Calculated properties

At the r²SCAN+rVV10 level, the band of the Si-N stretch of NH bonded to Hf and Si (mixed with the rock of NH2 bonded to Si; one mode per cell) at the reacting site after the step N-H* + HfCp(NMe2)3 → N-Hf(C5H5)(NMe2)2* + HNMe2 on β-Si3N4(0001) with 6.0 NH2 and 6.0 NH per nm² (1.5 nm² cell) (remark: the product may have lower forms) shows an average length of the stretching bonds of 1.729 Å, a k<sub>∥</sub> (Cartesian, interatomic, along the bond) of 17.1 eV/Å² and a weight of the assigned motion in the band of 39 %.
According to r²SCAN, B on Ti's site in amorphous Ti35Al15N50 (mean over sites) (remark: not checked against measurements; a learned potential made the glass; some hops differ from the host atom's; only 1 site gave a value; sites were chosen for an easy hop of the host's atom) has a vacancy-hop activation energy relative to Ti self-diffusion (migration barrier difference minus binding energy) of 1.00 eV.
At the r²SCAN+rVV10//rev-vdW-DF2 level, SiH<sub>2</sub>CH<sub>3</sub> adsorbate on Co/Si-terminated CoSi(100) with a preadsorbed Me-amd density of 3.2 nm⁻² (1.56 nm² cell, Me-amd: N,N'-dimethylacetamidinate) (remark: the same calculation in rev-vdW-DF2 missed its lab check on clean surfaces; the layer has a lower arrangement that the search missed; the slab's lower magnetic state isn't used; the clean surface's cell may differ in width) shows a change in adsorbate binding energy from the clean surface (positive = weakened, negative = strengthened) of 1.05 eV.
At the PBEsol on HSE06 geometries level, the Hf<sub>Zr</sub>-Ta<sub>Zr</sub> complex in monoclinic ZrO<sub>2</sub> [P2<sub>1</sub>/c] (charge 0, spin 1/2, about C1 symmetry, nucleus: Ta with 7 O at 2.01 to 2.24 Å, part of the defect and with the most spin) (remark: transition-metal guests' couplings missed their lab check; much of the isotropic part may be the PAW potential's error; the PAW potential made test molecules' isotropic parts too large; the orbital term is left out, and may be large; the isotropic part lacks core polarization) shows a Fermi contact term of the ¹⁸¹Ta hyperfine coupling of -217 MHz.
At the HSE06 level, a near-interface C dangling bond (3 × Si back bonds) with SH added, SiO<sub>2</sub> on polar 4H-SiC faces (1.0 Å into the 4H-SiC from interface 2, the C face, (000-1), of 4H-SiC against SiO2) (remark: one site in one model; its depth differs with its charge) shows a M<sub>tot</sub> (spin) for charge state +1 of 1 μ_B and a largest atomic Hirshfeld spin population, on S, charge state +1 of 0.41 μ_B.
According to r²SCAN, Ti<sub>i</sub> in fluorite CaF<sub>2</sub> (in the lowest form on its migration path) (remark: an unsure charge correction; not checked against measurements) has a relaxation volume of the defect with charge +2, electron chemical potential at the VBM of 16.6 Å³ and a V<sub>rel</sub> (q = +2, E<sub>F</sub> = CBM) of 38.1 Å³.
According to HSE06 on r²SCAN geometries, an O atom (bonded to 4 Zn; 3.96 Å from the defect) at an O vacancy (charge 0; the missing O was bonded to 1 Ga and 3 Zn; nearest metals Ga at 1.5 Å, Zn at 1.6 Å, Zn at 2.7 Å, Zn at 2.8 Å and Zn at 3.1 Å) in amorphous gallium-zinc oxide (1:5 Ga:Zn) (remark: such values missed their lab check; a learned potential made the glass) has a ¹⁷O quadrupolar coupling constant C_Q of 2.49 MHz.
According to r²SCAN+rVV10, the band of the symmetric Mo-F stretch of F bonded to three Mo (one mode per cell) at the reacting site before the step WF5* → WF4* + F* (earlier: WF6 dissociates at its bond to F) on Mo(110) with no preadsorbed species (1.1 nm² cell) (remark: not checked against measurements) has an infrared intensity per cell for polarization perpendicular to the surface of 2.1 km/mol.
At the r²SCAN level, the 11 O atoms (those within 4 Å of the defect) at an O vacancy (charge +2; the missing O was bonded to 2 In and 1 Ga; nearest metals In at 2.3 Å, In at 2.3 Å, Ga at 3.2 Å, Ga at 3.3 Å and Ga at 3.3 Å) in a-InGaZnO (In:Ga:Zn = 1:1:2) (remark: not checked against measurements; a learned potential made the glass; includes a lasting rearrangement of the glass; without the cell's charged background, about 0.2 eV higher per unit of positive charge) shows an initial-state contribution to the mean oxygen 1s binding-energy shift from the same atoms in the absence of the defect of 0.18 eV.
According to CCSD(T)//ωB97X-D3(BJ), the gas-phase proton-transfer reaction MoOCl<sub>3</sub>F + HF → MoOCl<sub>2</sub>F<sub>2</sub> + HCl (remark: the same calculation in ωB97M-V missed its lab check on activation energies; its basis overbinds saddles with such heavy atoms, so the barrier is probably too low) has a H(TS) − H(separated reactants) at 298 K on the singlet (S = 0) surface of 26.7 kJ mol⁻¹.
According to binary-encounter-Bethe (BEB) theory on G0W0 levels//ωB97X-D3(BJ), gaseous Nb(NH2)3 (name: triamidoniobium) (remark: not checked against measurements) has a total EI cross section (50 eV) of 15.0 Å², a total EI cross section (70 eV) of 15.6 Å², a total EI cross section (100 eV) of 15.0 Å², a total EI cross section (200 eV) of 11.8 Å², a total EI cross section (500 eV) of 6.93 Å² and a total EI cross section (1000 eV) of 4.19 Å².
At the ωB97X-D3(BJ) level, gaseous Cu(acac)(py)⁺ (doublet, cation of: (acetylacetonato)(pyridine)copper) shows a min. Cu-O distance (centre to ligand) of 1.809 Å, a max. central atom-ligand distance d(Cu-O) of 1.876 Å, a copper–nitrogen distance of 1.937 Å, a smallest N–Cu–O valence angle of 101 deg, a largest N–Cu–O bond angle of 160 deg and a ∠O–Cu–O of 99 deg.